First-principles data

Within Boltzmann equation in r²SCAN+U, NiGeO3 (R-3, rhombohedral) (temperature: 300) is found to have a mode-averaged phonon linewidth normalized by frequency at 300 K in r2SCAN with a Hubbard U correction of 1.2 %. In3VO6 (Ia-3, cubic) (temperature: 300) was studied in Boltzmann equation in r²SCAN+U, where its mode-averaged phonon linewidth normalized by frequency at 300 K in r2SCAN with a Hubbard U correction equals 4.9 % and its wave-like tunneling fraction of the lattice thermal conductivity at 300 K from the Boltzmann transport equation with r2SCAN+U equals 43.31 %. Within Boltzmann equation in r²SCAN+U, La4MgMo2O12 (C2/m, monoclinic) (temperature: 300) is found to have a mode-averaged phonon linewidth normalized by frequency at 300 K in r2SCAN with a Hubbard U correction of 10.5 %. Cu4O3 (I41/amd) was studied in Boltzmann equation in r²SCAN+U, where its mode-averaged phonon linewidth normalized by frequency at 300 K in r2SCAN with a Hubbard U correction equals 1.0 %. TiV2O4 (Fd-3m, cubic) was studied in Boltzmann equation in r²SCAN+U, where its mode-averaged phonon linewidth normalized by frequency at 300 K in r2SCAN with a Hubbard U correction equals 0.7 %. Within Boltzmann equation in r²SCAN+U, Ni7O8 (Fm-3m, cubic) (temperature: 300) is found to have a mode-averaged phonon linewidth normalized by frequency at 300 K in r2SCAN with a Hubbard U correction of 1.5 %. Within Boltzmann equation in r²SCAN+U, Gd3CuO6 (P-1, triclinic) (temperature: 300) is found to have a mode-averaged phonon linewidth normalized by frequency at 300 K in r2SCAN with a Hubbard U correction of 2.6 % and a wave-like tunneling fraction of the lattice thermal conductivity at 300 K from the Boltzmann transport equation with r2SCAN+U of 13.13 %. MgNi2F6 (P42/mnm, tetragonal) (temperature: 300) was studied in Boltzmann equation in r²SCAN+U, where its mode-averaged phonon linewidth normalized by frequency at 300 K in r2SCAN with a Hubbard U correction equals 1.3 % and its wave-like tunneling fraction of the lattice thermal conductivity at 300 K from the Boltzmann transport equation with r2SCAN+U equals 3.61 %. Ti2VO4 (C2/m, monoclinic) (temperature: 300) was studied in Boltzmann equation in r²SCAN+U, where its mode-averaged phonon linewidth normalized by frequency at 300 K in r2SCAN with a Hubbard U correction equals 0.9 % and its wave-like tunneling fraction of the lattice thermal conductivity at 300 K from the Boltzmann transport equation with r2SCAN+U equals 1.34 %. Mg30MnNbO32 (P4/mmm, tetragonal) was studied in Boltzmann equation in r²SCAN+U, where its mode-averaged phonon linewidth normalized by frequency at 300 K in r2SCAN with a Hubbard U correction equals 0.9 %. Within Boltzmann equation in r²SCAN+U, Ni(BF4)F (C2/c, monoclinic) is found to have a mode-averaged phonon linewidth normalized by frequency at 300 K in r2SCAN with a Hubbard U correction of 20.1 %. CuNiV4O12 (P-1, triclinic) (temperature: 300) was studied in Boltzmann equation in r²SCAN+U, where its mode-averaged phonon linewidth normalized by frequency at 300 K in r2SCAN with a Hubbard U correction equals 3.6 % and its wave-like tunneling fraction of the lattice thermal conductivity at 300 K from the Boltzmann transport equation with r2SCAN+U equals 15.41 %.